Computed values

formula	space group	functional	unit-cell parameter a [angstrom]	length of lattice vector b [angstrom]	unit-cell edge length c [angstrom]
orthorhombic Er4Ni5Ge6	Cmc21	GGA-PBE	4.038	18.11	14.64